[HSE] BrNZn2 (Pna21) (remark: doubtful: it includes the strain energy of another functional's geometry): ΔEf = -0.48 eV/atom
[vdW-DF-cx] ordered Sr0.5Ca0.5S2 (P4/nbm): ΔEf = -1.73 eV/atom
[r²SCAN] ordered AlP0.2As0.2Sb0.6 (Imm2): ΔEf = -0.39 eV/atom
[r²SCAN+rVV10+SOC] Rb2PdH2 (I4/mmm): ΔEf = -0.29 eV/atom
[r²SCAN+SOC] ordered LaLuTeSe0.5S0.5 (P2/m) (remark: doubtful: it includes the strain energy of another functional's geometry): ΔEf = -1.77 eV/atom
[GGA-PBEsol] MgSeO3 (Pnma): ΔEf = -1.73 eV/atom; vs observed: MgSeO3 (phase not stated): formation enthalpy -899.75 kJ/mol (298 K)
[MS-B86bl] F3Li2Rb (I4/mmm) (remark: doubtful: it includes the strain energy of another functional's geometry): ΔEf = -2.71 eV/atom
[GGA-PBEsol] MoPt5 (Cmmm): ΔEf = -0.22 eV/atom
[r²SCAN] CaGa2O6Sn (R-3): ΔEf = -2.25 eV/atom
[PET-OMat-S (machine-learned potential)] ordered Rb2Zr0.5Ti0.5Sb2 (I222): ΔEf = -0.46 eV/atom
[GGA-PBEsol] CdO6V2 (Amm2): ΔEf = -2.06 eV/atom
[r²SCAN] ordered CdGeP0.5As1.5 (C2) (remark: doubtful: it includes the strain energy of another functional's geometry): ΔEf = -0.16 eV/atom
[LDA] IrPS3Se (C2/m), two-dimensional structure, 1 monolayer (remark: doubtful: it includes the strain energy of another functional's geometry): ΔEf = -0.32 eV/atom
[GGA-PBEsol] O8Sb2SrZn2 (P-3): ΔEf = -1.61 eV/atom
[GGA-PBEsol] BiBr6CdCs (P312): ΔEf = -1.18 eV/atom
[MACE-MPA-0 (machine-learned potential)] Ir2O8RuTi (Imm2): ΔEf = -1.50 eV/atom
[r²SCAN+D3(BJ)] BiSiTe3 (P-31m): ΔEf = -0.22 eV/atom
[LDA] Br2Cl3Cs2HfI (Fmm2) (remark: doubtful: it includes the strain energy of another functional's geometry): ΔEf = -2.03 eV/atom
[GGA-PBEsol] N3SiSr3 (R-3): ΔEf = -0.96 eV/atom
[HSE] AgMg2Sr (Cmcm) (remark: doubtful: it includes the strain energy of another functional's geometry): ΔEf = -0.20 eV/atom
[r²SCAN] K2MnI3Cl3 (Fmm2): ΔEf = -1.41 eV/atom
[vdW-DF3-opt2] AuAsS (Pca21) (remark: doubtful: it includes the strain energy of another functional's geometry): ΔEf = -0.10 eV/atom
[r²SCAN] HfSn2SiO8 (Immm): ΔEf = -2.54 eV/atom
[r²SCAN] LaTi2O6 (I-42m): ΔEf = -3.19 eV/atom
[HSE] Li2YLuS4 (I-4m2): ΔEf = -2.02 eV/atom
[GGA-PBEsol] GaAlPSb (Cm): ΔEf = -0.24 eV/atom
[GGA-PBEsol] CoFe5PdPt3 (Pmm2): ΔEf = -0.10 eV/atom
[HSE] ordered TiSi0.75Ge0.25 (P2/m): ΔEf = -0.55 eV/atom
[revTPSS] Bi3InTe6 (Cmc21) (remark: doubtful: it includes the strain energy of another functional's geometry): ΔEf = -0.16 eV/atom
[SevenNet-l3i5 (machine-learned potential)] C2GaZnZr4 (P-6m2): ΔEf = -0.66 eV/atom
[N12] Ga2In3N2Sb3 (C2): ΔEf = 0.11 eV/atom
[r²SCAN] Al4MoNb3 (I4mm): ΔEf = -0.20 eV/atom